* amorphous InGaZnO4, O atom (bonded to 1 In and 2 Ga; 2.95 Å from the defect) at an O vacancy (charge 0; the missing O was bonded to 3 In and 1 Ga; nearest metals Ga at 1.8 Å, In at 2.0 Å, In at 2.3 Å, In at 2.6 Å and Ga at 3.6 Å): HSE06 on r2SCAN geometries (remark: such values missed their lab check; a learned potential made the glass; it may ionize in a larger cell) quadrupole coupling C_Q of ¹⁷O 5.92 MHz